## Sn₂As₂Te₅ (space group P3̄m1)
LDA results
remark: doubtful: the gap is so narrow that the bands may be inverted
electron effective mass m*: 0.05 m₀

## cubic perovskite KNiF₃, -0.75% equibiaxial strain in (001)
r²SCAN results
remark: doubtful
electron effective mass m*: 2.39 m₀

## CdHgZn₂Te₄ (space group Pm), -2.4% equibiaxial strain in (001)
GLLB-SC results
electron effective mass m*: 0.07 m₀

## Sr₂MgSe₃ (space group P3̄m1)
WC results
electron effective mass m*: 0.40 m₀